First-principles data

The reaction Hf* + 4 F* + Al(CH3)3(g) → Hf vacancy + HfF3(CH3)(g) + AlF(CH3)2(g) at a top Hf atom (originally bonded to 5 F and 1 O) on amorphous HfO2 with 6.7 F/nm² (1.19 nm² cell) was studied in RPBE//r2SCAN+rVV10 (remark: r2SCAN+rVV10 missed its lab check on which materials etch; one patch of a glass that a learned potential made; the surface is metastable, as it has a lower form), where its overall reaction energy, normalized per atom removed equals 1.66 eV.
The reaction Ga* + 3 F* + 2 H(Me2amd)(g) → Ga vacancy + GaF(Me2amd)2(g) + 2 HF(g) (Me2amd = N,N'-dimethylacetamidinate) at a top Ga atom (originally bonded to 3 F and 2 O) on fluorinated β-Ga2O3(010) with 11.6×10¹⁴ F/cm² (1.37 nm² cell) was studied in r2SCAN+rVV10 (remark: this method missed its lab check on which materials etch; the surface is metastable, as it has a lower form), where its overall reaction energy, normalized per atom removed equals 4.49 eV.
Within RPBE//r2SCAN+rVV10, the reaction Ga* + 3 F* + 2 CH3OH(g) → Ga vacancy + GaF(OCH3)2(g) + 2 HF(g) at a top Ga atom (originally bonded to 5 F) on GaF3(01-12) at its fivefold site (2.01 nm² cell) (remark: r2SCAN+rVV10 missed its lab check on which materials etch) is found to have an overall reaction energy, normalized per atom removed of 2.85 eV.
The reaction Al* + 3 F* + 3 Ga(NMe2)3(g) → Al vacancy + Al(NMe2)3(g) + 3 GaF(NMe2)2(g) at a top Al atom (originally bonded to 3 O and 3 F) on (0001) surface of fluorinated α-Al2O3, 15.3 F atoms/nm² (1.37 nm² cell) was studied in RPBE//r2SCAN+rVV10 (remark: r2SCAN+rVV10 missed its lab check on which materials etch; the last uptake includes an O atom's return to its site), where its overall reaction energy, normalized per atom removed equals 3.10 eV.
Within ωB97M-V//r2SCAN+rVV10, the reaction Zr* + 4 F* + 2 CH3OH(g) → Zr vacancy + ZrF2(OCH3)2(g) + 2 HF(g) at a top Zr atom (originally bonded to 6 F) on β-ZrF4(-111) (1.80 nm² cell) (remark: r2SCAN+rVV10 missed its lab check on which materials etch) is found to have an overall reaction energy, normalized per atom removed of 3.53 eV.
The etch reaction CuCl2(s) + 2 CH3OH(g) → Cu(OCH3)2(g) + 2 HCl(g) of bulk solid phase of CuCl2 (C2/m) was studied in r2SCAN+rVV10, where its overall reaction energy, normalized per atom removed equals 3.37 eV.
Within r2SCAN+rVV10, the reaction Al* + 3 F* + HNMe2(g) → Al vacancy + AlF2(NMe2)(g) + HF(g) at a top Al atom (originally bonded to 5 F) on (11-20)-oriented α-AlF3 (1.39 nm² cell) (remark: this method missed its lab check on which materials etch) is found to have an overall reaction energy, normalized per atom removed of 5.17 eV.
The reaction Hf* + 4 F* + CH4(g) → Hf vacancy + HfF3(CH3)(g) + HF(g) at a top Hf atom (originally bonded to 6 F) on a-HfOF2 (1.39 nm² cell) was studied in rev-vdW-DF2//r2SCAN+rVV10 (remark: r2SCAN+rVV10 missed its lab check on which materials etch; one site of one small amorphous model), where its overall reaction energy, normalized per atom removed equals 4.46 eV.
Within RPBE//r2SCAN+rVV10, the reaction Hf* + 4 F* + 2 HCl(g) → Hf vacancy + HfF2Cl2(g) + 2 HF(g) at a top Hf atom (originally bonded to 6 F) on amorphous HfF4 (1.39 nm² cell) (remark: r2SCAN+rVV10 missed its lab check on which materials etch; one site of one small amorphous model) is found to have an overall reaction energy, normalized per atom removed of 1.14 eV.
Within rev-vdW-DF2//r2SCAN+rVV10, the reaction Mg* + 2 F* + HI(g) → Mg vacancy + MgFI(g) + HF(g) at a top Mg atom (originally bonded to 5 F) on MgF2 surface with (110) orientation (1.58 nm² cell) (remark: r2SCAN+rVV10 missed its lab check on which materials etch) is found to have an overall reaction energy, normalized per atom removed of 5.24 eV.
Within r2SCAN+rVV10, the etch reaction LaF3(s) + 2 pyridine(g) → LaF3(py)2(g) (py = pyridine) of bulk LaF3 (P-3c1) is found to have an overall reaction energy, normalized per atom removed of 2.60 eV.
The reaction Hf* + 4 F* + 3 C2H6(g) → Hf vacancy + HfF(C2H5)3(g) + 3 HF(g) at a top Hf atom (originally bonded to already come out onto the surface, 6.3 Å from its site, and has 6 F) on surface-fluorinated monoclinic HfO2(-111) (F coverage: 18.3 atoms/nm²) (in a rebuilt form of the surface, 1.31 nm² cell) was studied in rev-vdW-DF2//r2SCAN+rVV10 (remark: r2SCAN+rVV10 missed its lab check on which materials etch; the surface has many rebuilt forms, and lower ones may exist; the surface is metastable, as it has a lower form), where its overall reaction energy, normalized per atom removed equals 9.53 eV.
Within ωB97M-V//r2SCAN+rVV10, the reaction Mg* + 2 Cl* + CH4(g) → Mg vacancy + MgCl(CH3)(g) + HCl(g) at a top Mg atom (originally bonded to 5 Cl) on MgCl2 surface with (10-14) orientation (1.56 nm² cell) (remark: r2SCAN+rVV10 missed its lab check on which materials etch) is found to have an overall reaction energy, normalized per atom removed of 5.56 eV.
The etch reaction HfF4(s) + 3 H2(g) → HfH3F(g) + 3 HF(g) of bulk solid phase of HfF4 (C2/c) was studied in HSE06-D3(BJ)//r2SCAN+rVV10 (remark: only r2SCAN+rVV10 has a lab check's verdict), where its overall reaction energy, normalized per atom removed equals 8.77 eV.
Within ωB97M-V//r2SCAN+rVV10, the etch reaction CoCl2(s) + 2 NMe3(g) → CoCl2(NMe3)2(g) of bulk solid phase of CoCl2 (R-3m) (remark: only r2SCAN+rVV10 has a lab check's verdict) is found to have an overall reaction energy, normalized per atom removed of -0.33 eV.
Within rev-vdW-DF2//r2SCAN+rVV10, the reaction Y* + 3 F* + 2 Al(CH3)3(g) → Y vacancy + YF(CH3)2(g) + 2 AlF(CH3)2(g) at a top Y atom (originally bonded to 3 O and 3 F) on fluorinated bixbyite Y2O3(111), with 3.1 F per nm² (1.94 nm² cell) (remark: r2SCAN+rVV10 missed its lab check on which materials etch) is found to have an overall reaction energy, normalized per atom removed of 9.03 eV.